Simulation summary

[r2SCAN] TaRhP (space group Pnma), (001) surface, 7.1 Å film: surface energy = 2.21 J/m2
[r2SCAN] (11-20)-oriented InAl2NAs2 surface (space group P3m1), 5.8 Å film: calculated smallest direct gap = 1.133 eV
[SevenNet-l3i5 (machine-learned potential)] (0 1 0)-oriented V11Cr surface (space group Cmmm), 18.8 Å film: surface energy = 2.51 J/m2
[HSE06] Ta3Nb5 (space group Im-3m): calculated band gap = 0.00 eV
[PBEsol] NbW, (111) film, about 7 Å thick, with V for the outermost Nb: work function = 4.04 eV
[PBEsol] HfTiMoPd (space group P4mm), neutral Mo vacancy, 32-atom cell, from the pure elements: formation energy = 2.27 eV
[r2SCAN] (1 0 0)-oriented YZrBi surface (space group P4/nmm), 6.5 Å film: calculated band gap = 0.00 eV
[r2SCAN] Pt9Sn2Sb (space group P4/mmm), Ir replacing Pt (site 2 of 4), 1 in 18: density of states within about 0.4 eV of the Fermi level = 0.412 states/eV per atom
[HSE12s+SOC] (0 0 1)-oriented LaRhSi2 surface (space group Cmcm), 6.3 Å film: density of states within about 0.2 eV of the Fermi level = 0.368 states/eV per atom
[r2SCAN] Hf6TiN7 (space group I4/mmm), C replacing N (site 3 of 4), 14.3% C: density of states within about 0.4 eV of the Fermi level = 0.312 states/eV per atom
[WC] (1 1 1)-oriented Li2PtH6 surface (space group Fm-3m), 11.4 Å film (remark: doubtful: it includes the strain energy of another functional's geometry): surface energy = 0.22 J/m2
[HSE06] HgZn3Se4 (space group P3m1): lattice constant a = 4.102 Å, lattice constant c = 13.54 Å, density = 5.996 g/cm³, mean distance to the nearest neighbour = 2.492 Å, shortest distance between two atoms = 2.466 Å
[HSE06] chalcopyrite CdGeP2, Re replacing Cd, 1 in 10 (remark: doubtful: it includes the strain energy of another functional's geometry): substitution energy = 2.21 eV
[PBEsol] Sr4Al6O12S (space group I-43m), Sn replacing Al, 1 in 12 (remark: doubtful: the moment doesn't fit the electron count, so bands are partly filled on this k-mesh): net spin moment of the cell = 0.750 μB, largest spin moment on one atom = 0.092 μB
[MS-B86bl] La2CoAg (space group P21/m), (010) surface, 8.9 Å film: work function = 2.45 eV
[WC] Fe3CoPt4 (space group P4/mmm), (110) surface, 9.5 Å film: net magnetic moment = 1.60 μB/atom